Simulation summary

Within r2SCAN, BaCuScTe₃ [Cmcm] is found to have a band gap energy Eg (r2SCAN+rVV10, 300 K) of 0.43 eV.
Within r2SCAN, ZnInGaSeS₃ [P1] is found to have a maximum longitudinal piezoelectric stress coefficient of 0.28 C/m², a longitudinal d_max of 4.0 pC/N, a maximum shear piezoelectric coefficient d of 8.0 pC/N, a magnitude of the hydrostatic piezoelectric coefficient dh of 0.4 pC/N, a maximum longitudinal piezoelectric voltage coefficient of 50.4 mV m/N and a maximum thickness-mode electromechanical coupling coefficient k_t² of 1.1 %.